With HSE06 on r2SCAN geometries, we obtain for a Ga atom (bonded to 5 O; 3.39 Å from the defect) (the higher in coupling of 2 such) at interstitial H (charge +1; as a hydroxyl; nearest metals Ga at 2.5 Å, Zn at 2.7 Å, In at 2.8 Å, Ga at 3.4 Å and Ga at 3.4 Å) in amorphous phase of In-Ga-Zn-O with 1:3:2 cation stoichiometry (remark: such values missed their lab check; a learned potential made the glass) a ⁷¹Ga NMR quadrupolar coupling parameter C_Q of 16.4 MHz.

With harmonic transition-state theory on r2SCAN+rVV10//rev-vdW-DF2, we obtain for the reaction MoO(NH2)(OH)* → MoO(NH2)* + OH* on Mo/N-terminated β-Mo2N(001) (remark: the same calculation in rev-vdW-DF2 missed its lab check on barriers) a log10 of the rate constant of the forward reaction in s⁻¹ at 200 °C of 8.7, a log10 of the rate constant of the forward reaction in s⁻¹ at 300 °C of 9.5, a log10 of the rate constant of the forward reaction in s⁻¹ at 400 °C of 10.1 and a log10 of the reverse rate constant in s⁻¹ at 300 °C, per site at unit coverages of 10.0.